Computed values

We ran HSE06 on ordered Mo0.5W1.5Ta (P4/mmm, no. 123) (remark: doubtful: it includes the strain energy of another functional's geometry) and found that its formation energy is -0.10 eV per atom.
We ran HSE06 on Ba2ZnSi (Amm2, no. 38) (remark: doubtful: it includes the strain energy of another functional's geometry) and found that its formation energy is -0.29 eV per atom.
We ran SCAN+rVV10 on Sc2Si2Se7 (C2/m, no. 12) and found that its formation energy is -0.90 eV per atom.
We ran r2SCAN on BaSr2PbSb2O (I4mm, no. 107) and found that its formation energy is -1.50 eV per atom.